Simulation summary

DD-RSH-CAM gives YLuO₄ (space group Cm) a calculated lowest direct band-gap energy E_dir of 7.401 eV.
HISS predicts that Ag₂ErLaSi₂ (space group P3̄m1) has a magnetic moment of 0.51 μ_B/atom.
PET-OMat-S (machine-learned potential) predicts that B2 MnPd (space group Pm-3m) (+1.2% biaxial strain in the (001) plane) (remark: not the ground state) has an elastic strain energy of 0.065 meV/atom and a direction-averaged in-plane stress σ_ip (positive for tension) of 0.089 GPa.
HISS predicts that AsAl₃N₃Sb (space group Cm) (on the lattice of InAl3N3Sb) has a calculated band gap of 0.00 eV.
hybrid DFT (HSE06) gives LiNbO3-type ZnTiO3 (space group R3c) (+2.25% shear strain between [0001] and [1-100]) a calculated lowest direct band-gap energy E_dir of 4.604 eV, an elastic strain energy of 1.179 meV/atom and a τ_shear of 1.538 GPa. Experimentally, unstrained ZnTiO3 (R-3) has a band gap of 3.1 eV.
DFT-PBEsol predicts that CdPbF₄ (space group P4/mmm) (remark: without LO-TO splitting) has a highest phonon wavenumber at q = 0 (without LO–TO splitting) of 368 cm-1.
DFT (LDA) gives InAl2P2Bi (space group Imm2) a mean atomic volume of 24.7 Å³/atom.
r2SCAN+D3(BJ) gives ordered Hf₀.₅Ti₀.₅Te₂ (space group P2/c) an a-axis lattice constant of 6.653 Å, a unit-cell edge length b of 7.767 Å, a lattice constant c of 6.705 Å, a ρ of 7.062 g/cm^3, a nearest-neighbor distance averaged over all atoms of 2.798 Å and a ∠(a, c) of the conventional cell of 90.12 deg.
PBEsol+D3(BJ) gives AgLiSO₄ (space group I4̄) a calculated band gap of 2.75 eV.
DFT-PBEsol predicts that Co2Pd6Ni (space group Fmmm) (+1.5% biaxial strain in the (001) plane) has a near-Fermi-level density of states (DOS, window half-width ≈ 0.2 eV) of 1.069 states/eV per atom, a spin polarization around the Fermi energy of -65.52 %, a maximum local spin moment of 2.036 μB, an elastic strain energy of 4.328 meV/atom and a direction-averaged in-plane stress σ_ip (positive for tension) of 3.365 GPa.
hybrid DFT (HSE06) predicts that CO2 (space group Cmce) (remark: doubtful: it includes the strain energy of another functional's geometry) has an E_f of -1.33 eV atom⁻¹.
hybrid DFT (HSE06) predicts that FeMo₃ (space group Pm3̄n) (remark: doubtful) has a spin polarization around the Fermi energy of 3.37 %.
r2SCAN+D3(BJ) predicts that ordered Ta₀.₅Nb₀.₅O₂ (space group R3m) has a mean atomic volume of 12.3 Å³/atom.
DFT-PBEsol predicts that SnAl₂ZnN₄ (space group P1) has a mean atomic volume of 11.9 Å³/atom.
DFT (r2SCAN) gives rock salt yttrium(III) nitride (space group Fm3̄m) a Voigt–Reuss–Hill shear modulus of 128.7 GPa, a Hill-averaged Young's modulus of 308.2 GPa, an elastic constant C11 of 335.4 GPa, an elastic constant C12 of 87.21 GPa and an elastic constant C44 of 131.8 GPa.
DFT-PBEsol gives AlCo₃Nb₂ (space group P4/mmm) an E_f of -0.28 eV atom⁻¹.
MN12-SX gives ZrS3 (space group Cmcm) a calculated lowest direct band-gap energy E_dir of 2.020 eV. Experiment gives ZrS3 (ZrSe3 type, P21/m) a smallest direct gap of 2.57 eV (single crystal, E perpendicular to b, optical absorption).
DFT (r2SCAN) predicts that Sr5Bi2OTe (space group P4/mmm) (on the lattice of Sr5Bi2OSe) has a Voigt–Reuss–Hill shear modulus of 26.90 GPa, a Hill-averaged Young's modulus of 67.50 GPa, an elastic constant C11 of 89.80 GPa, an elastic constant C12 of 24.67 GPa and an elastic constant C13 of 22.88 GPa.
SevenNet-0 (machine-learned potential) gives Ca2ZrPbO6 (space group P21/c) a mean atomic volume of 13.7 Å³/atom.
DFT (r2SCAN) predicts that CdLi₂GeSe₂Te₂ (space group Fmm2) has an a-axis lattice constant of 8.420 Å, a unit-cell edge length b of 8.734 Å, a lattice constant c of 12.05 Å, a ρ of 4.587 g/cm^3 and a nearest-neighbor distance averaged over all atoms of 2.515 Å.
rVV10 predicts that hafnium(IV) sulfide (space group R3̄m) (on the lattice of MoS2) has a calculated band gap of 0.00 eV. When unstrained HfS2 (P-3m1) is measured, the band gap is 1.9 eV.
MACE-MPA-0 (machine-learned potential) gives Cu₅Rh (space group P3̄m1) (remark: without LO-TO splitting) a highest phonon wavenumber at q = 0 (without LO–TO splitting) of 236 cm-1.
DFT (r2SCAN) gives Hf3ZrIn2C2 (space group P-3m1) a near-Fermi-level density of states (DOS, window half-width ≈ 0.4 eV) of 0.275 states/eV per atom.
DFT (r2SCAN) predicts that Co3Ni5B8 (space group Cm) has an average distance from the Ni site to its 7 nearest neighbors of 2.131 Å.